Simulation summary

Formula & Space group & Method & Result \\
\hline
PbSbO₂I & Cmcm, orthorhombic & HSE & Hill-averaged shear modulus GH 23.44 GPa; Young's modulus (Voigt–Reuss–Hill average) 59.80 GPa; Poisson's ratio (Hill) 0.276; longitudinal sound speed in the polycrystalline material 3.218 km s⁻¹; polycrystalline transverse sound velocity 1.791 km s⁻¹; Debye temperature from elastic wave velocities 211.4 K \\
Mn₂Fe₂Co & R3̄m, rhombohedral & MEAM (force field) & Hill-averaged shear modulus GH 48.84 GPa; Young's modulus (Voigt–Reuss–Hill average) 133.4 GPa; c11 249.7 GPa; c12 128.7 GPa; c13 114.2 GPa; c33 279.7 GPa \\